Computed values

Al5GaPd3Ru3 in Cmm2 was studied in DFT (PBEsol), where its volume equals 13.6 Å³/atom.
Al3VZr2 in R-3m (opposite spins on successive (10-10) layers) was studied in hybrid DFT (HSE06), where its density of states within about 0.4 eV of the Fermi level equals 0.458 states/eV per atom and its largest spin moment on one atom equals 2.075 μB.
Br2GeI in C2/m (at p = 2 GPa) was studied in rev-vdW-DF2, where its electron effective mass equals 0.65 m_e.
ordered AlAs0.75Sb0.25 in R3m (uniaxial [0001] strain of +2%) was studied in DFT (PBEsol), where its volume equals 24.7 Å³/atom.
AsBIn5N5 in Cm was studied in DFT (PBEsol) (remark: doubtful: the cells may differ in a second way, such as a distortion that only some of them made, so their differences needn't come from the stated change), where its volume equals 16.3 Å³/atom.
BaLaCuS2Se in Cmcm (+3% biaxial strain in the (100) plane) was studied in DFT (PBEsol), where its energy relative to the unstrained cell equals 10.95 meV/atom and its mean in-plane stress, positive in tension equals 2.307 GPa.
Within DFT (PBEsol), GaAlSbAs in Pmm2 is found to have a median energy of the optical transitions of 3.411 eV.
Within DFT (PBEsol), BaInO6Ti2 in Cm is found to have a volume of 15.4 Å³/atom.
Within mBJ, CoNiSi3V in R3m (uniaxial [1-100] strain of +2.25%) is found to have an onset of strong absorption (10 per μm) of 1.087 eV, a reflectance at 589 nm of 52.70 %, a refractive index at 589 nm of 4.891, an extinction coefficient at 589 nm of 2.580, a refractive index at 193 nm of 1.601 and an extinction coefficient at 193 nm of 2.592.
Within hybrid DFT (HSE06), Al2CaO6Si in Cc is found to have a calculated smallest direct gap of 6.726 eV.
Within r2SCAN+rVV10, Sb3Te8V in R-3m is found to have a magnetic moment of 0.12 μB/atom.
Within DFT (PBEsol), AlMnSn in P4/nmm is found to have an elastic constant C33 of 182.0 GPa, an elastic constant C44 of 53.65 GPa, a largest spin moment on one atom of 2.038 μB, a magnetocrystalline anisotropy (positive for an easy axis) of 0.026 meV/atom, a magnetocrystalline anisotropy per volume (positive for an easy axis) of 0.244 MJ/m³ and an orbital moment of the most magnetic element of 0.029 μB.
Within DFT (r2SCAN), Ba2PtCu in R3m (-1.5% biaxial strain in the (0001) plane) is found to have a density of states within about 0.2 eV of the Fermi level of 0.882 states/eV per atom, a mean Fermi velocity of 3.231 10⁵ m/s, an energy relative to the unstrained cell of 4.235 meV/atom and a mean in-plane stress, positive in tension of -1.206 GPa.
ordered Ge0.5Si0.5O2 in P-42_1m (biaxially strained by -0.8% in the (001) plane) was studied in HSE06@PBE, where its calculated band gap equals 5.21 eV.
Within hybrid DFT (HSE06), MnFe7 in Fm-3m is found to have a density of states within about 0.2 eV of the Fermi level of 0.490 states/eV per atom, a spin polarisation near the Fermi level of -48.71 % and a largest spin moment on one atom of 3.970 μB.
Within DFT (PBEsol), O5Sc2Sr2 in P4/mmm is found to have a volume of 14.2 Å³/atom.
Ca2S4Si in P2_1/m was studied in hybrid DFT (HSE06), where its formation energy equals -1.61 eV/atom.
Within MACE-MPA-0 (machine-learned potential), CuRu4Ta3 in Pmmm ([001] axis strained by +2%, remaining dimensions unchanged) is found to have an energy relative to the unstrained cell of 7.096 meV/atom and a uniaxial stress, positive in tension of 7.264 GPa.
Within DFT (PBEsol), Li5PTe in P4/mmm is found to have a lowest optical phonon at the zone centre (negative if imaginary) of 79.28 cm⁻¹, a mean electronic relative permittivity of 6.789 and a long-wavelength refractive index (mean over directions) of 2.606.
ordered GaP0.8Sb0.2 in R3m was studied in AM05 (remark: doubtful: it includes the strain energy of another functional's geometry), where its formation energy equals -0.30 eV/atom.
ilmenite-type ZnSiO3 in R-3 (+1% biaxial strain in the (10-10) plane) was studied in PBEsol+D3 (remark: doubtful), where its hole mass (harmonic mean over directions) equals 1.817 m_e.
Within DFT (r2SCAN), C2Ge5Hf3Si4 in R3m is found to have a volume of 18.9 Å³/atom.
Al4As4InSb in I-4m2 was studied in DFT (PBEsol), where its volume equals 25.1 Å³/atom.
Within hybrid DFT (HSE06), GaHf3MnSb2Zr2 in Amm2 (magnetic ordering: ferromagnetic) is found to have a density of states within about 0.4 eV of the Fermi level of 0.375 states/eV per atom, a spin polarisation near the Fermi level of -5.86 % and a largest spin moment on one atom of 4.472 μB.
Within DFT (LDA), Ge2K2O7PbSr in P3 is found to have a formation energy of -2.05 eV/atom.
CoFe2Pt3 in P2/m was studied in hybrid DFT (HSE06), where its calculated band gap equals 0.00 eV.
AsAu3Cd2O6 in C2/m was studied in hybrid DFT (HSE06), where its calculated band gap equals 0.81 eV.
Hf2La2O5Se2 in I4/mmm (biaxially strained by +1.5% in the (001) plane) was studied in DFT (PBEsol), where its volume equals 18.3 Å³/atom.
Within SevenNet-l3i5 (machine-learned potential), Ca2O4Zr in I4/mmm is found to have a volume of 14.9 Å³/atom.
Within PET-MAD-S 1.6 (machine-learned potential), In2LaPt in Cmcm is found to have a bulk modulus of 79 GPa.
CdLi2O4Pb in Imma (Imma chemical order, 62% hetero-pairs) was studied in DFT (r2SCAN), where its density equals 7.269 g/cm³, its mean distance to the nearest neighbour equals 2.186 Å, its lattice constant a equals 6.319 Å, its lattice constant b equals 9.196 Å and its lattice constant c equals 6.251 Å.
Within PET-OMat-S (machine-learned potential), AgNi6Rh in P4/mmm (remark: without LO-TO splitting) is found to have a highest zone-center phonon of 263 cm-1.